Simulation summary

[r2SCAN meta-GGA] niobium(V) oxide (Nb2O5) (Pmmn, orthorhombic): formation energy = -2.94 eV per atom [experiment: Nb2O5 (phase not stated): formation enthalpy = -1901 kJ/mol (298 K)]
[DFT (PBE)] Sc4CdZnO8 (R3m, rhombohedral) (remark: doubtful: it includes the strain energy of another functional's geometry): formation energy = -2.77 eV per atom
[DFT (PBE)] tetragonal BaNi2As2 (I4/mmm): formation energy = -0.67 eV per atom
[r2SCAN meta-GGA] chalcopyrite lithium indium selenide (I-42d, tetragonal): formation energy = -1.05 eV per atom